Crystal, Space group, System, Theory, Remark, Result
GeC, Cm, +1.2% uniaxial strain along [010], GFN1-xTB (tight binding), -, "density of states N(E) averaged over approximately EF ± 0.2 eV 0.172 states/eV per atom; strain energy 1.460 meV per atom; uniaxial stress (+ tensile, − compressive) 2.933 GPa"
Hf2VN3, I4/mmm, -, DFT (PBE), doubtful, density of states N(E) averaged over approximately EF ± 0.2 eV 0.442 states/eV per atom